Simulation summary

Within RPBE//rev-vdW-DF2, the reaction Ru(EtCp)2* → Ru(EtCp)* + (EtCp)* on Ru(0001) precovered with 7.5 NH per nm² (cell cross-section 1.59 nm^2) (remark: a lower path, on which other bonds change too, may exist; the path may rise further; only an estimate, as no saddle converged; the reactant is unbound in this method, so this means little) is found to have an intrinsic activation energy of the surface step, from the adsorbed reactant of 3.46 eV.

the reaction MoCpCl2* → MoCl2* + (Cp)* on Mo(110) was studied in optB88-vdW//rev-vdW-DF2 (remark: the same calculation in rev-vdW-DF2 missed its lab check; only an estimate, as no saddle converged), where its intrinsic activation energy of the surface step, from the adsorbed reactant equals 0.88 eV.